Calculations on HfSSe in No. 156 with LDA (remark: doubtful: the gap is so narrow that the bands may be inverted) yield a hole effective mass m_h* harmonically averaged over directions of 0.243 m0. Calculations on Cd3F2Br2Cl2 in No. 69 (+2% uniaxial deformation along [010]) with PBEsol yield a longest F–neighbour distance in the first coordination sphere of 2.114 Å and a mean transverse normal strain of -0.462 %. With rSCAN, we obtain for Nb4AlC3 in No. 194 a D(E) averaged from about 0.4 eV below to about 0.4 eV above E_F of 0.306 states/eV per atom. With GFN1-xTB (tight binding), we obtain for GeSi3 in No. 160 (-3% equibiaxial strain in (0001)) a lowest Γ-point phonon frequency excluding acoustic modes (imaginary reported as negative) of 76.83 1/cm. Calculations on SnSiO4 in No. 4 (+0.75% uniaxial deformation along [001]) with MACE-MPA-0 (machine-learned potential) yield an E_strain of 0.113 meV atom⁻¹ and an axial stress under uniaxial loading (tensile positive) of 0.265 GPa. With GFN1-xTB (tight binding), we obtain for WS3 in No. 191 a D(E) averaged from about 0.4 eV below to about 0.4 eV above E_F of 0.304 states/eV per atom and a relative total energy (P4/nmm phase taken as zero) of 25.17 meV atom⁻¹. Calculations on ZrTaSi4 in No. 22 with PBEsol yield a crystal density of 7.011 g/cm^3, a mean nearest-neighbour distance of 2.590 Å, a length of lattice vector a of 4.925 Å, a b of 8.434 Å, a c of 8.771 Å and a mean Ta-site bond distance (CN = 10) of 2.754 Å. Calculations on Sc2InAlO6 in R3 (+2% biaxial strain in the (0001) plane, other dimensions held) with PBEsol yield an effective mass of electrons of 0.48 m0. With PBE+D3(BJ), we obtain for trigonal Se (under biaxial strain of +2.4% in the (0001) plane, other dimensions fixed) a lowest Γ-point phonon frequency excluding acoustic modes (imaginary reported as negative) of 115.9 1/cm. With PBEsol, we obtain for a sheet of MnBr2 (isotropic in-plane strain of +0.5%) a magnetic moment of 1.7 μ_B/atom. Calculations on WS2 in No. 194 (-1.5% equibiaxial strain in (0001)) with LDA yield an E_strain of 8.138 meV atom⁻¹ and a mean in-plane stress (negative in compression) of -5.034 GPa. Calculations on MnGe3S2Se2 in No. 44 (-1.5% equibiaxial strain in (001)) with PBE yield a length of lattice vector a of 5.408 Å, a b of 5.442 Å, a c of 11.02 Å, a crystal density of 5.069 g/cm^3, a mean nearest-neighbour distance of 2.613 Å and a shortest Mn–X distance (X in the first shell) of 2.505 Å. Calculations on CaCdAsBr in P-6m2 with PBE yield a compression modulus of 34 GPa. Calculations on NiCuZn2 in No. 47 with PBE yield a computed electronic band gap of 0.0 eV. Calculations on C15 ZrFe2 in Fd-3m (-2.25% uniaxial strain along [110], other dimensions held) with PBE yield a magnetic moment of 1.0 μ_B/atom. As measured, unstrained ZrFe2 (cubic Laves, Fd-3m) has a saturation moment per atom of 1.04 μB (polycrystal, 4.2 K, saturation magnetization). Calculations on a sheet of WMoS2Se2 (isotropic in-plane strain of +1.5%) with Stillinger-Weber (force field) yield an E_strain of 5.843 meV atom⁻¹ and a mean normal membrane stress (tension positive) of 2.019 N/m. Calculations on Au5Sn in R32 (+2% uniaxial strain along [11-20]) with PBE yield a D(E) averaged from about 0.2 eV below to about 0.2 eV above E_F of 0.291 states/eV per atom, an E_strain of 1.014 meV atom⁻¹ and an axial stress under uniaxial loading (tensile positive) of 0.985 GPa. Calculations on B-Nb2O5 in No. 15 with MACE-MPA-0+D3(BJ) (machine-learned potential) yield a heat of formation of -2.7 eV atom⁻¹. Experiment gives Nb2O5 (phase not stated) a formation enthalpy of -2.8181 eV/atom. Calculations on Pt4GeSi3 in No. 4 with WC (remark: doubtful: it includes the strain energy of another functional's geometry) yield a heat of formation of -0.6 eV atom⁻¹. With LAK, we obtain for W2Mo2S7Se in No. 6 (remark: doubtful: it includes the strain energy of another functional's geometry) a heat of formation of -0.9 eV atom⁻¹. With RPBE, we obtain for Cu9In2Sn in No. 164 a D(E) averaged from about 0.4 eV below to about 0.4 eV above E_F of 0.279 states/eV per atom. Calculations on α-Bi2SeO5 in Aem2 (+1.6% biaxial strain in the (001) plane, other dimensions held) with PBE0 (remark: doubtful: the step to a band edge, which was taken from another method's bands, may not hold here) yield a computed minimum direct band gap of 4.884 eV. With RPBE, we obtain for NiCuSn2 in No. 51 a volume of 19 Å^3/atom. With HSE06, we obtain for CuTe2I in No. 14 (+6.75% shear, axes [001] and [010]) a computed minimum direct band gap of 1.587 eV. In experiments on unstrained CuTe2I (P21/c), the optical gap is 1.2 eV (single crystal, 298 K, spectral reflectance).